DFT results

the reaction Cu(iPr-amd)* → Cu* + iPr-amd* on Al/Cu-terminated θ-CuAl2(101), iPr-amd: N,N'-diisopropylacetamidinate | rev-vdW-DF2 (remark: this method puts whole depositions too far uphill) | ΔE_r (each adsorbed species calculated separately) 0.00 eV
AuAl₂ (space group Fm-3m), Ca_Au | PBEsol on r2SCAN geometries (remark: not checked against measurements) | dissolution energy of Ca with elemental bulk Ca and Au as reference states 3.38 eV